crystal & symmetry & case & functional & remark & result \\
\hline
pyrite-type RhTe$_{2}$ & - & - & DFT-PBEsol & - & average DOS within approximately ±0.4 eV of the Fermi level 0.632 states/eV per atom \\
MnFe2Pt3Ni6 & Pmm2 & - & SCAN & - & average DOS within approximately ±0.4 eV of the Fermi level 0.506 states/eV per atom; degree of spin polarisation around E$_{F}$ -37.58 %; maximum local spin moment 3.800 Bohr magnetons \\
SrHfRu$_{2}$Si$_{2}$ & P4mm & neutral Si antisite on the Ru site (Si$_{Ru}$), 24-site supercell & revPBE & - & average DOS within approximately ±0.4 eV of the Fermi level 0.597 states/eV per atom \\
AlFe$_{3}$Co & Cm & - & DFT-PBE & - & average DOS within approximately ±0.4 eV of the Fermi level 0.707 states/eV per atom; degree of spin polarisation around E$_{F}$ -16.75 %; maximum local spin moment 2.308 Bohr magnetons \\
TiAs & P6$_{3}$/mmc & Ta-on-Ti substitution (Ta$_{Ti}$), 1 in every 16 substituted & DFT-PBE & - & average DOS within approximately ±0.4 eV of the Fermi level 0.537 states/eV per atom \\
ZrCl$_{3}$ & P6$_{3}$/mcm & neutral native Cl interstitial (Cl$_{i}$), 24-site supercell & r2SCAN+D3(BJ) & doubtful & average DOS within approximately ±0.4 eV of the Fermi level 0.094 states/eV per atom \\
Mn$_{6}$Ga$_{2}$CN & P4/mmm & Cu-on-Mn substitution (Cu$_{Mn}$) (next to 2 N), Cu doping level: 8.33% & DFT-r2SCAN & - & average DOS within approximately ±0.4 eV of the Fermi level 0.532 states/eV per atom; degree of spin polarisation around E$_{F}$ -31.24 %; net spin magnetic moment per cell 31.44 Bohr magnetons; maximum local spin moment 3.012 Bohr magnetons \\
Ti$_{2}$TaNbRu$_{4}$ & P4/mmm & neutral Ru antisite on the Ta site (Ru$_{Ta}$), 32-site supercell & DFT-PBE & - & average DOS within approximately ±0.4 eV of the Fermi level 0.785 states/eV per atom \\
KBa & Pm$\bar{3}$m & - & DFT (LDA) & - & average DOS within approximately ±0.4 eV of the Fermi level 1.459 states/eV per atom; mixing energy relative to K and Ba in the Im$\bar{3}$m structure 164.6 meV/atom \\
Ti$_{3}$Sn & Pm$\bar{3}$m & - & DFT-PBE & - & average DOS within approximately ±0.4 eV of the Fermi level 1.461 states/eV per atom \\
MnFe$_{3}$Pt$_{5}$Ni$_{7}$ & P2 & - & DFT-PBEsol & - & average DOS within approximately ±0.4 eV of the Fermi level 0.875 states/eV per atom; degree of spin polarisation around E$_{F}$ -31.83 %; maximum local spin moment 3.396 Bohr magnetons; mixing enthalpy with respect to Cmm2 Fe$_{4}$Pt$_{5}$Ni$_{7}$ and Cmm2 Mn$_{4}$Pt$_{5}$Ni$_{7}$ -5.256 meV/atom \\
SrCaCu$_{2}$O$_{4}$ & I4/mmm & neutral Cu antisite on the Sr site (Cu$_{Sr}$), 32-site supercell & DFT-PBE & doubtful & average DOS within approximately ±0.4 eV of the Fermi level 0.357 states/eV per atom \\
Y$_{3}$Th & Pm$\bar{3}$m & - & DFT (LDA) & - & average DOS within approximately ±0.4 eV of the Fermi level 1.558 states/eV per atom \\
InGaAlBSb4 & Cm & - & DFT-PBE & - & average DOS within approximately ±0.4 eV of the Fermi level 0.120 states/eV per atom; ω$_{max}$(Γ) of the simulation cell 466.0 cm⁻¹; mixing enthalpy with respect to Cm InGaAl$_{2}$Sb$_{4}$ and Cm InGaB$_{2}$Sb$_{4}$ 37.42 meV/atom \\
Pd$_{4}$SeS$_{7}$ & R3 & - & DFT-r2SCAN & - & average DOS within approximately ±0.4 eV of the Fermi level 0.548 states/eV per atom \\
HfNbCN & R3m & O-on-C substitution (O$_{C}$), 1 in every 7 substituted & r2SCAN+SOC & - & average DOS within approximately ±0.4 eV of the Fermi level 0.333 states/eV per atom \\
Ni$_{6}$GeSi & P4/mmm & - & DFT-r2SCAN & doubtful & average DOS within approximately ±0.4 eV of the Fermi level 0.515 states/eV per atom \\
cubic ReO$_{3}$ & Pm$\bar{3}$m & - & MS2 & doubtful & average DOS within approximately ±0.4 eV of the Fermi level 0.279 states/eV per atom \\
VNbO4 & P-421m & neutral Nb vacancy, 24-atom cell & DFT-PBEsol & - & average DOS within approximately ±0.4 eV of the Fermi level 0.246 states/eV per atom; degree of spin polarisation around E$_{F}$ 70.21 %; net spin magnetic moment per cell 2.996 Bohr magnetons; maximum local spin moment 1.123 Bohr magnetons \\
WTiO4 & P-421m & - & LAK & - & average DOS within approximately ±0.4 eV of the Fermi level 0.471 states/eV per atom \\
ZrTi3N4 & Pm-3m & neutral Ti vacancy, 32-atom cell & DFT-r2SCAN & - & average DOS within approximately ±0.4 eV of the Fermi level 0.410 states/eV per atom \\
beta1-NiZn & P4/mmm & neutral Zn vacancy, 32-atom cell & DFT-PBEsol & - & average DOS within approximately ±0.4 eV of the Fermi level 0.407 states/eV per atom \\
GaAl$_{3}$As$_{4}$ & C2/m & Se-on-As substitution (Se$_{As}$) (next to 3 Al and 3 Ga), 6.25% Se doping, -1.2% biaxial strain in the (11$\bar{2}$0) plane & DFT-PBEsol & - & average DOS within approximately ±0.4 eV of the Fermi level 0.260 states/eV per atom \\
AgCuIn$_{4}$ & I422 & neutral Ag-site vacancy (V$_{Ag}$), 24-site supercell & DFT-r2SCAN & - & average DOS within approximately ±0.4 eV of the Fermi level 0.384 states/eV per atom \\